{"formula": "TiNb", "sg": "Pmmn", "xc": "WC", "Fermi-level density of states [states/eV per atom]": 1.010}
{"formula": "orthorhombic Sc₆InN₇", "sg": "Immm", "xc": "PET-MAD-S 1.6 (machine-learned potential)", "bulk modulus K [GPa]": 195}
{"formula": "Mn2TeSe", "sg": "R-3m", "case": "+1.5% shear strain between [11-20] and [0001]", "xc": "MACE-MPA-0 (machine-learned potential)", "total energy per atom referenced to zero strain [meV atom⁻¹]": 0.488, "shear stress component [GPa]": 0.474}
{"formula": "Hf", "sg": "Fm-3m", "xc": "GGA-PBE", "Fermi-level density of states [states/eV per atom]": 1.480, "average v_F [10⁵ m/s]": 4.470}